Computed values

At the HSE12+SOC level, a (10-10) slab of Pb1 Se1 (P63/mmc) (10.9 Å slab) shows a calculated band-gap energy of 0.55 eV. Experiment gives bulk Pb1 Se1 (Fm-3m) a band gap of 0.28 eV (300 K, direct).

According to r²SCAN+D3(BJ), PdCu3 (P63/mmc) has a density of states within about 0.2 eV of the Fermi energy of 0.326 states/eV per atom.